Computed values

With r²SCAN on HSE06 geometries, we obtain for B on Ga's site next to Mn on Ga's site in wurtzite GaN in P63mc (charge +2, spin 1, about Cs symmetry, nucleus: B with 3 N at 1.53 Å, part of the defect, 3.64 Å from the atom with the most spin) (remark: in a test radical the isotropic part was over 25% off the all-electron value) an a_iso(¹¹B) of -0.10 MHz and a dipolar hyperfine coupling T of ¹¹B (A∥ = a_iso + 2T) of 0.53 MHz.
Calculations on Co on B's site in BN in F-43m (charge 0, spin 1, about Cs symmetry, nucleus: B with 4 N at 1.53 to 1.58 Å, 2.6 Å from the atom with the most spin, mean of 2 alike) with r²SCAN on HSE06 geometries (remark: in a test radical the isotropic part was over 25% off the all-electron value) yield an a_iso(¹¹B) of 1.25 MHz and a dipolar hyperfine coupling T of ¹¹B (A∥ = a_iso + 2T) of 1.24 MHz.